DFT results

Crystal & Space group & Case & Functional & Remark & Direct multiphonon hole capture cross-section at 300 K, charge state +2 [cm²] \\
\hline
monoclinic HfO2 & P21/c & C on O's site, on the O site with 3 Hf neighbours at a mean 2.08 Å, net spin 1 μB at charge +3 and 0 μB at charge +2 & r2SCAN + one-dimensional multiphonon theory with HSE06 coupling & it has rearranged away from the named sites; one charge is never the lowest (negative U); the spin is unsure; the host also self-traps holes; the repulsion is overstated; such values missed their lab check badly, and real capture can be far faster & 1.6e-24 \\